{"formula": "K₃CaHg₂F₉", "sg": "P3̄m1", "xc": "hybrid DFT (HSE06)", "calculated least direct gap [eV]": 3.96, "calculated band gap with spin-orbit coupling [eV]": 3.83, "calculated least direct gap with spin-orbit coupling [eV]": 3.83}